DFT results

Within r²SCAN, interstitial hafnium close to the interface of m-HfO2(001) with amorphous SiO2 (1.1 Å deep in the amorphous SiO2 measured from interface #2, number of O bonds 5 for charge +4 e and 6 for charge -2 e) (remark: one site in one model; shallow levels aren't counted; includes a wider rearrangement of the stack; the defect moves or rebonds away from this site) is found to have a stable charge state with the Fermi level at the VBM of monoclinic HfO2 of 4 e and an equilibrium charge state q for E_F at the monoclinic HfO2 CBM of 0.00 e.